Formula	Symmetry	Case	Method	Remark	Result
otherwise H-passivated Si(001)-2×1 surface	-	reaction SiH2* → Si* + H2(g) (elimination from an adsorbed fragment; the group's H leaves with one of its own H atoms) bridging the two atoms of one dimer (Si and Si), lateral cell area of 2.36 nm²	transition-state theory on HSE06-D3(BJ)//r2SCAN+rVV10 with a ωB97M-V cluster correction	not checked against measurements; a higher saddle may lie on the way	log10 of the rate constant of crossing the barrier in s⁻¹ (400 °C) -0.5; log10 of the rate constant of crossing the barrier in s⁻¹ (600 °C) 2.9; log10 of the rate constant of crossing the barrier in s⁻¹ (800 °C) 5.0; log10 of the rate constant of crossing the barrier in s⁻¹ (1000 °C) 6.5
lone Ir adatom at a square-microfaceted A step on Co(0001)	-	-	transition-state theory on RPBE	the same calculation in r2SCAN+rVV10 missed its lab check on barriers	rate per path of hopping on the terrace (25 °C) 1.5e+10 s⁻¹; rate per path of hopping on the terrace (100 °C) 3.8e+10 s⁻¹
gas-phase reaction W((CH3)3CN)2(N(CH3)2)2 → W((CH3)3CN)(N(CH3)2)2 + (CH3)3CN	-	-	r2SCAN-D4//PBE0-D3(BJ)	not checked against measurements; a species has a lower, rearranged form	reaction enthalpy at 298 K 515.4 kJ/mol
CCN* → CN* + C* on Al/Sc-terminated Al$_3$Sc(111)	-	-	harmonic transition-state theory on optB88-vdW//rev-vdW-DF2	the same calculation in rev-vdW-DF2 missed its lab check on barriers; an adsorbed atom has sunk below the surface; the surface itself rearranges	log10 of the backward rate constant in s⁻¹ (300 °C, per site at unit coverages) -1.2
silicon nitride wet-etch step in which H2O cleaves the Si-N bond of the model cluster Si(NH$_2$)(OH)$_2$-NH$_2$ in aqueous solution	-	neat H₂O, associative path, 3 added explicit H₂O	PBE0-D3(BJ)/SMD//B3LYP-D4	this method missed its lab check; in ωB97M-V/SMD it lies below a neighboring minimum, so is no barrier from that side	Gibbs energy of the third transition state relative to the separated reactants (2 H transfers, 25 °C) 42.5 kJ/mol
F at the Mo(110)/α-quartz SiO$_2$(0001) coincidence interface with O-terminated SiO$_2$	-	interfacial solute density of one atom per 1.19 nm², 17:6 surface cells in coincidence at 4.7°, SiO$_2$ side strained by -0.9% and -4.3%	RPBE	the same calculation in r2SCAN missed its lab check; an idealized interface, with no sites tried inside the SiO2; the partner has distorted; the conductor would break within itself first; the fracture surfaces are metastable; the bare oxygen-rich face may have a lower form	Rice-Wang change in the work of separation per solute atom (negative if embrittling) (solute on the Mo fracture surface) -1.39 eV
gas-phase dipolar dissociation e⁻ + Ru(CO)(N$_2$) → Ru(N$_2$)⁻ + CO⁺ + e⁻	-	-	PBE0-D3(BJ)//ωB97X-D3(BJ)	not checked against measurements	thermochemical threshold energy at 0 K 15.45 eV
formation of gas-phase Ga$_2$I$_6$ from crystalline Ga$_2$I$_6$	-	crystalline molecular solid, P21/c symmetry, primitive-cell Z = 2	rev-vdW-DF2	this method missed its lab check on differences between like compounds; probably too high, as the crystal has no thermal expansion or disorder	sublimation entropy at 298 K and 1 bar 213 J/(mol K)
(01-12) InF$_3$ surface	-	ligand transfer F* + Hacac → acac* + HF, which hands acac to a top In atom (originally bonded to 6 F), A = 1.17 nm² per surface cell	rev-vdW-DF2//r2SCAN+rVV10	not checked against measurements; the product has a lower form	reaction energy (from the separated reactants to the separated products) 0.42 eV; desorption energy of the gaseous product 1.01 eV
Al-site Zn at the symmetric tilt grain boundary with (112) boundary plane and [1-10] tilt axis in θ-CuAl$_2$	-	solute coverage of one atom per 0.83 nm²	DFT-r2SCAN	not checked against measurements	segregation energy from a substitutional site in bulk CuAl2 (negative if bound) (most stable site) -0.32 eV
the reaction H2* + Br* → HBr* + H* on N-terminated ε-TaN(10-11)	-	-	harmonic transition-state theory on optB88-vdW//rev-vdW-DF2	the same calculation in rev-vdW-DF2 missed its lab check on barriers; the barrier may be too low, as DFT didn't follow the whole path; a reactant or product has no intact minimum	log10 of the backward rate constant in s⁻¹ (300 °C, per site at unit coverages) 2.9
a-InGaZnO$_4$ with 6.9 OH/nm²	-	reaction O-H* + O-AlMe2* → (O)2AlMe* + CH4 (later ligand exchange; following O-H* + AlMe3 → O-AlMe2* + CH4; the grafted Al is bonded to one O and one OH of the surface), lateral cell area of 1.16 nm²	r2SCAN+rVV10	one patch of a glass that a learned potential made	length of the new Al-O bond in the product 1.83 Å
Si–N bond-breaking reaction of Si(OH)$_3$-N(SiH$_3$)$_2$ (a cluster representing silicon nitride) with HF and acetic acid in water	-	1 M pre-complexed etchant, +3 explicit H2O, associative route	ωB97M-V/SMD//B3LYP-D4	this method missed its lab check	electronic energy of the reactant complex relative to the separated reactants -53.0 kJ/mol; electronic energy of the first transition state relative to the separated reactants (Si-F forms) -19.5 kJ/mol; electronic energy of the first intermediate relative to the separated reactants (adduct) -46.0 kJ/mol; electronic energy of the second transition state relative to the separated reactants (2 H transfers) -12.1 kJ/mol; electronic energy of the second intermediate relative to the separated reactants (adduct) -63.8 kJ/mol; electronic energy of the third transition state relative to the separated reactants (Si-N breaks) -52.6 kJ/mol
SiCl$_4$ adsorption on fluorinated monoclinic HfO$_2$(001), bridging F coverage 7.6 nm⁻²	-	coverage 0.95 × 10¹⁴ cm⁻², molecular state	r2SCAN+rVV10	one of several forms of this termination; the surface is metastable, as it has a lower form; at best metastable, as a reacted form is lower in r2SCAN+rVV10	deformation energy of the surface 0.04 eV; deformation energy of the adsorbate 0.02 eV; interaction energy of the deformed adsorbate and surface -0.63 eV; nonlocal dispersion term of the adsorption energy -0.37 eV; zero-point energy change on adsorption 0.02 eV; highest harmonic wavenumber of the adsorbate 624 cm-1
single gas-phase pair of neutral Tc and Pb atoms	-	lowest-energy electronic solution found, vs. two non-interacting atoms	scalar-relativistic CCSD(T)	not checked against measurements; lacks spin-orbit coupling, which matters here	interaction energy (1.1 Å apart) 192.7 eV; interaction energy (1.2 Å apart) 127.5 eV; interaction energy (1.3 Å apart) 84.91 eV; interaction energy (1.6 Å apart) 24.95 eV; interaction energy (1.8 Å apart) 9.578 eV; interaction energy (2.2 Å apart) -0.526 eV
clean molybdenum (110) surface	-	inhibitor layer of hexanethiol (bound by HexSH → C6H13* + S* + ½ H2), slab cell with a surface area of 1.54 nm²	r2SCAN+rVV10	this method missed its lab check on layers' densities and losses; the first product reacted further; this form may be reached only by further steps	reaction energy per added molecule (from 0 to 0.7 per nm²) -4.90 eV; reaction energy per added molecule (from 0.7 to 1.3 per nm²) -4.98 eV; reaction energy per added molecule (from 1.3 to 2 per nm²) -4.30 eV; reaction energy per added molecule (from 2 to 2.6 per nm²) -3.93 eV; reaction energy per added molecule (from 2.6 to 3.3 per nm²) -2.97 eV
an isolated pair of neutral Al and Zr atoms	-	lowest electronic state found, head-on collision, by centre-of-mass energy	scalar-relativistic Hartree-Fock	not checked against measurements	distance of closest approach (at 1000 eV) 0.509 Å; distance of closest approach (at 3000 eV) 0.3347 Å
clean copper (111) surface	-	reaction [C2HN3]H* + RuO4 → [C2HN3]ORuO2(OH)* at a full inhibitor layer of 1,2,4-triazole (bound by triazole → C2H2N3* + ½ H2; 5.4 per nm²), slab cell with a surface area of 1.48 nm²	rev-vdW-DF2//r2SCAN+rVV10	not checked against measurements	reaction energy (from the separated reactants to the adsorbed products) -1.64 eV
monoclinic As$_2$Se$_3$	No. 12	Mo$_{\mathrm{As}}$, 4i Wyckoff site, 6 Se neighbours, mean distance 2.68 Å	r2SCAN+rVV10	the spin is unsure; this charge state isn't settled	local moment on the Mo atom (charge +1, in its PAW sphere) 1.78 μB; local moment on the Mo atom (charge 0, in its PAW sphere) 2.33 μB; local moment on the Mo atom (charge -4, in its PAW sphere) 1.01 μB
amorphous Si$_3$N$_4$ with 4.3×10¹⁴ cm⁻² NH$_2$ and 4.3×10¹⁴ cm⁻² NH	-	reaction [C2H3O2]* + RuCpEt(CO)2 → [C2H3O2]Ru(C5H5)Et(CO)* + CO (RuCpEt(CO)2 = dicarbonyl(cyclopentadienyl)(ethyl)ruthenium) at a full inhibitor layer of acetic acid (bound by AcOH + NH2* → C2H3O2* + NH3; 4.3 per nm²), less one molecule per cell,, slab cell with a surface area of 1.16 nm²	HSE06-D3(BJ)//r2SCAN+rVV10	not checked against measurements; an unconfirmed saddle; its edge-sharing tetrahedra may be unusually reactive; one patch of a glass that a learned potential made; the slab has a lower form	transition-state energy (relative to the separated reactants) 1.90 eV; activation barrier (from the adsorbed state) 2.75 eV
reaction MoF6* + SiI3* → MoF5* + SiFI3* on the Si-terminated Mo3Si(110) surface	-	-	rev-vdW-DF2	this method missed its lab check; further bonds break past the saddle	activation barrier from the separately adsorbed reactants 1.39 eV
amorphous WO$_3$ with 4.1 OH/nm² (model of the native oxide on W)	-	reaction O-H* + HfCp2Cl2 → O-Hf(C5H5)2Cl* + HCl (HfCp2Cl2 = dichlorobis(cyclopentadienyl)hafnium), slab cell with a surface area of 1.46 nm²	rev-vdW-DF2//r2SCAN+rVV10	not checked against measurements; a structure isn't fully relaxed; one patch of a glass that a learned potential made	reaction energy (from the separated reactants to the adsorbed products) -0.72 eV; reaction energy (from the separated reactants to the separated products) -0.21 eV; desorption energy of the gaseous product 0.51 eV
gas-phase reaction CuCp(CO) → CuCp + CO	-	-	ωB97M(2)//PBE0-D3(BJ)	this method missed its lab check	bond dissociation enthalpy at 298 K 225.9 kJ/mol
the gas-phase reaction AlH2(OiPr) → AlH2(OH) + propene	-	-	ωB97M(2)//PBE0-D3(BJ)	not checked against measurements	activation enthalpy at 298 K (one step) 260.7 kJ/mol